When rhombohedral Mo3N2 (10-11) (#167) (4.2 Å film) is calculated with r2SCAN, the surface energy γ is 2.07 J m⁻².

When tetragonal CaPd4In2 (101) (#140) (11.6 Å film) is calculated with r2SCAN, the surface energy γ is 1.18 J m⁻².